tetragonal B₂AsSb in #115 by WC → volume 16.1 Å³ per atom